Simulation summary

r²SCAN run on H4NF phase I, (0001) plane strained biaxially by +1% finished: lowest optical phonon frequency at Γ (imaginary shown as negative) = 57.59 cm^-1, relative permittivity ε_r (electronic contribution, averaged over directions) = 1.738, n_∞ (orientational average) = 1.318, birefringence (n_e − n_o) = 0.001; vs measured: unstrained H4NF (solid, P63mc): refractive index 1.312 (extrapolated to infinite wavelength)
SevenNet-0 (machine-learned potential) run on Ta6Mo [C2/m], under uniaxial strain of +3% in the [010] direction finished: average volume per atom = 18 Å3/atom
PBEsol run on Ga2AlAs2Sb [P3m1] finished: bulk elastic modulus = 63 GPa
PET-OMAD-S (machine-learned potential) run on ZrTi5N6 [C2/m], under uniaxial strain of +2.4% in the [010] direction, other dimensions fixed finished: E_strained − E_unstrained = 7.266 meV/atom, stress along the uniaxial loading direction (positive for tension) = 9.718 GPa
PBEsol run on Ta [Im-3m] finished: density of states N(E) averaged over approximately E_F ± 0.2 eV = 1.289 states/eV per atom, average electron speed at the Fermi level = 6.196 10⁵ m/s, Voigt–Reuss–Hill shear modulus = 72.24 GPa, E_VRH = 193.9 GPa, elastic tensor component C11 = 284.1 GPa, elastic tensor component C12 = 165.3 GPa; vs measured: shear modulus 69 GPa (annealed), Young's modulus 186 GPa (body-centered cubic, 298 K), C11 267 GPa (bcc), C12 157.4 GPa (single crystal, 298 K)
LDA run on CuSbTe2 [P3m1] (remark: without LO-TO splitting) finished: ω_max(Γ) = 211 cm^-1
r2SCAN+rVV10 run on Ti2TaNbRu4 [P4/mmm], under uniaxial strain of +1% in the [110] direction finished: theoretical bandgap energy = 0.0 eV
r²SCAN run on Pb2ZrSiO6 [Amm2] finished: crystal density = 7.782 g cm⁻³, average nearest-neighbor distance = 1.918 Å, a = 7.215 Å, lattice constant b = 5.951 Å, unit cell dimension c = 6.259 Å, mean distance between the lead site and the 5 closest atoms = 2.521 Å